Computed values

the aqueous conversion of [Sn(NH3)3(H2O)2]²⁺ (roughly square pyramidal, singlet) to [Sn(NH3)3(H2O)]²⁺ (seesaw, singlet), balanced by liquid water by PBE0-D3(BJ)/SMD//B3LYP-D4 with no outer waters (remark: not checked against measurements) -> ΔG⦵ at 25 °C -6.1 kJ mol⁻¹
Ge (Fd-3m) doped with 1.56 at.% substitutional Te (6.8×10²⁰ cm⁻³), periodic charge-neutral doping, pristine r2SCAN lattice constants, SOC not included, using the L-valley conduction band edge by LAK on r2SCAN geometries (remark: not checked against measurements) -> host-core-aligned shift of the valence band maximum (VBM) with doping -0.095 eV, Bloch character retained by the valence band edge 98 %, tellurium character of the valence band edge 2.4 %, exchange splitting of the valence band maximum (minority minus majority spin) 0.000 eV, CBM shift upon doping, with host-core alignment -0.123 eV, spectral weight retained by the conduction band edge 92 %
quartz (SiO2) (P3221, #154), Ga_{Si} center, spin state with total moment 2 μB for defect charge +1 and 1 μB for defect charge 0, metastable form of the defect at charge 0 by DD-r2SCAN (remark: such barriers missed their lab check, and real ones can be far lower) -> Marcus hole-capture barrier, q = 0 0.01 eV
ordered Sc0.125Al0.875N (Cm, #8), Ru_{Sc} center, ordered alloy by DFT-r2SCAN (remark: the spin is unsure) -> local magnetic moment on the Ru atom in charge state +2, within its PAW sphere 0.64 μB, local magnetic moment on the Ru atom in charge state 0, within its PAW sphere 0.67 μB, local magnetic moment on the Ru atom in charge state -2, within its PAW sphere 2.07 μB
isolated Mg⁰–Te⁰ atom pair, lowest electronic state found, head-on collision, vs. center-of-mass energy by scalar-relativistic MP2 (remark: not checked against measurements) -> turning-point distance for a collision energy of 1 eV 1.927 Å, turning-point distance for a collision energy of 3 eV 1.814 Å, turning-point distance for a collision energy of 10 eV 1.591 Å, turning-point distance for a collision energy of 30 eV 1.313 Å, turning-point distance for a collision energy of 100 eV 1.012 Å, turning-point distance for a collision energy of 300 eV 0.778 Å
amorphous HfO2 surface with OH at an areal density of 6.7 nm⁻², surface Hf atom (bonded to 6 O, and to O of the adsorbate; 3.7 Å below the adsorbate-free surface's top heavy atom) beside reacted HCHO (turned into CH3O2 (with OH from the slab, on Hf)), adsorbed at a surface density of 0.84 × 10¹⁴ per cm² by PBEsol ΔSCF on r2SCAN+rVV10 geometries (remark: its lab check passed, but had no case like this; one small patch, and a learned potential made the glass; its calibration, in a metal, may not carry over; other products may be lower; less sure for a transition metal in a compound) -> Hf 4f7/2 XPS peak position on a binding-energy scale zeroed at the adsorbate-free surface's vacuum level and calibrated with one measured line 20.67 eV
isolated S⁰–K⁰ atom pair, energy: CM frame, scattering: classical, potential: repulsive part, state: lowest found by scalar-relativistic MP2 (remark: not checked against measurements) -> transport cross-section σtr at E = 100 eV 3.41 Å², transport cross-section σtr at E = 300 eV 1.97 Å², transport cross-section σtr at E = 1000 eV 0.850 Å², transport cross-section σtr at E = 3000 eV 0.367 Å²
gaseous bis(bis(trimethylsilyl)amido)germanium (Ge(hmds)2), Si atom (bonded to N and 3 C; one of 4 alike), molecule in vacuo by HSE06 ΔSCF on r2SCAN+rVV10 geometries -> Si 2p3/2 CEBE (vs. vacuum, calibrated to one measured line) 105.73 eV, Si 2p3/2 chemical shift referenced to the silicon atom bonded to 4 H in the free SiH4 molecule -1.37 eV
bare Cu(100), ordered monolayer of the thiol C2H6S (R-SH → RS* + ½ H2, R = ethyl) by BEEF-vdW on rev-vdW-DF2 geometries (remark: this kind of calculation missed its lab check; without the metal adatoms that real thiolates bind) -> packing density with the lowest energy per molecule among 3.94, 4.51 and 5.26 4.51 molecules/nm²
2×1-reconstructed clean Si(001), reaction PH3(g) → PH2* + H* (dissociative adsorption; PH2 goes to the Si atom and H to the Sn atom) at the two atoms of one dimer (bare Si and bare Sn), 2.36 nm² simulation cell by transition-state theory on HSE06-D3(BJ)//r2SCAN+rVV10 (remark: r2SCAN+rVV10 missed its lab check on barriers) -> log₁₀ of the first-order rate constant for reaction from the adsorbed state, in s⁻¹, at 1000 °C 7.9
gas-phase reaction MoCl(NMe2)4 → MoCl(NMe2)3 + NMe2 by a collision-limit estimate on r2SCAN-D4//PBE0-D3(BJ) (remark: not checked against measurements) -> maximum possible log10 k∞ at 200 °C, k∞ in s⁻¹ -2.0, maximum possible log10 k∞ at 300 °C, k∞ in s⁻¹ 1.7, maximum possible log10 k∞ at 400 °C, k∞ in s⁻¹ 4.3
isolated V⁰–Kr⁰ atom pair, Kr → V (at rest), vs. E_lab, classical scattering on the repulsive part of V(r), lowest state found by scalar-relativistic r2SCAN (remark: not checked against measurements) -> nuclear stopping cross-section εn at an incident energy of 264 eV 513 eV Å², nuclear stopping cross-section εn at an incident energy of 793 eV 921 eV Å², nuclear stopping cross-section εn at an incident energy of 2645 eV 1570 eV Å², nuclear stopping cross-section εn at an incident energy of 7935 eV 2300 eV Å²